DFT results

PBEsol ΔSCF on r2SCAN+rVV10 geometries run on HfO₂(1̄11) (monoclinic, hydroxylated, 2.3 terminal OH nm⁻² + 2.3 bridging OH nm⁻²), surface Hf atom (bonded to 6 O and H; 1.9 Å below the adsorbate-free surface's top heavy atom) beside intact adsorbed B2H6, adsorption density 0.76 nm⁻² (remark: its lab check passed, but had no case like this; its calibration, in a metal, may not carry over; at best metastable, as a reacted form is lower; less sure for a transition metal in a compound) finished: Hf 4f7/2 core-level binding energy (CLBE, from the surface's pre-adsorption vacuum level, aligned to one measured peak) = 21.14 eV